Calculated properties

amorphous InGaZnO4 of low density (5.24 g/cm³), 24 Zn atoms, defect-free, quenched sample 4; HSE06 on r2SCAN geometries (remark: such values missed their lab check; a learned potential made the glass); all-site mean magnitude of C_Q (eQV_zz/h) for ⁶⁷Zn: 25.3 MHz; average magnitude of C_Q(⁶⁷Zn) for the 21 Zn atoms bonded to 4 O: 22.5 MHz